Calculated properties

According to DFT-r2SCAN, Sc2TaRu3(110) surface in Cmmm (outermost layer a half layer of Sc, subsurface Ru and Ta) has a work function of 3.7 eV.
According to DFT-r2SCAN, the (101) surface plane of TiAl3 (titanium trialuminide) in I4/mmm (outermost layer Al, subsurface Al, Ti, Al, Al, Al and Ti) has a work function of 4.3 eV.